Simulation summary

At the PBEsol ΔSCF on r2SCAN+rVV10 geometries level, an S atom (in F3S, which has no bond to the surface; bonded to 3 F) of reacted SF6 (split into F3S (with no bond to the surface), F (on In), F (on As) and F (on Ga)) on clean In₀.₅Ga₀.₅As(110) (surface coverage 0.69 nm⁻²) (remark: its lab check passed, but had no case like this; the alloy is an ordered stand-in; other products may be lower; less sure, as electrons probably drifted into a level that the hole pulls down; a charge-transfer final state, so the main line may lie higher; functionals disagree widely) shows a binding energy Eb of the sulfur 2p3/2 level with respect to the vacuum level of the surface without adsorbates (calibrated to one measured line) of 174.01 eV.
According to PBEsol ΔSCF on HSE06 geometries, an added S atom (bonded to 1 As at 2.39 Å, 1 Ga at 2.52 Å and 1 In at 2.54 Å; 1.3 Å into the In0.5Ga0.5As from the interface) at an As dangling bond (backed by one As, one Ga and one In) with S in place of the As (charge 0; 1.3 Å into the In0.5Ga0.5As from the interface) in a stack of Al₂O₃ on the As-terminated In₀.₅Ga₀.₅As(001) surface (remark: atoms' shifts narrowly missed their lab check; one small model of the interface; the alloy is an ordered stand-in) has a S 2p3/2 line position on the binding-energy scale (In₀.₅Ga₀.₅As VBM at zero, calibrated to one measured line) of 161.84 eV.
At the PBEsol ΔSCF on r2SCAN+rVV10 geometries level, an S atom (in ClHSSb; bonded to H and Sb; accepting an H bond from O) of the adsorbed product of the step O-SbCl2* + H2S → O-SbCl(SH)* + HCl (earlier: SbCl3 binds at O-H and loses Cl as HCl) on α-cristobalite SiO2(101) with 4.9 single silanols per nm² (coverage 0.61 per nm²) (remark: its lab check passed, but had no case like this; the product may have lower forms; less sure, as electrons probably drifted into a level that the hole pulls down) shows a binding energy Eb of the sulfur 2p3/2 level with respect to the vacuum level of the surface without adsorbates (calibrated to one measured line) of 168.64 eV.